[DFT-r2SCAN] In₄Sn₂Bi in No. 166: mean In Bader volume = 26.4 Å3, mean Sn Bader volume = 28.3 Å3, mean Bi Bader volume = 31.1 Å3
[r²SCAN+rVV10] Rb₂KYBr₆ in No. 14: mean Rb Bader volume = 29.5 Å3, mean K Bader volume = 21.1 Å3, mean Y Bader volume = 14.6 Å3, mean Br Bader volume = 44.3 Å3
[DFT-r2SCAN] ThRuH3 in Cmcm: mean Th Bader volume = 19.8 Å3, mean Ru Bader volume = 19.2 Å3, mean H Bader volume = 5.6 Å3
[r²SCAN+rVV10] C10H20Cl3NbO2 in P-1: mean Nb Bader volume = 11.2 Å3, mean H Bader volume = 6.3 Å3, mean C Bader volume = 9.2 Å3, mean O Bader volume = 11.1 Å3, mean Cl Bader volume = 31.7 Å3